DFT results

[hybrid DFT (HSE06)] oxygen vacancy near the a-HfO2/a-Al2O3 interface, z = 3.0 Å into a-HfO2 (z = 0 at interface 1), bonding neighbors: 3 Hf (remark: one site in one model; a metastable level; this method missed its lab check; includes rebonding): vertical trap level E_T − E_V(a-HfO2) for charge +1 → 0 = 5.08 eV, reorganization energy in the final charge state, q = +1 → 0 = 1.18 eV, vertical trap level E_T − E_V(a-HfO2) for charge 0 → +1 = 2.55 eV, reorganization energy in the final charge state, q = 0 → +1 = 1.36 eV, configuration coordinate displacement ΔQ for the +1/0 transition = 22.2 amu^½ Å